Simulation summary

Formula & Symmetry & Functional & G-modulus [GPa] & Elastic modulus (E) [GPa] \\
\hline
RbSc$_3$O$_5$ & Cmcm, no. 63 & r2SCAN meta-GGA & 32.9 & 87.9 \\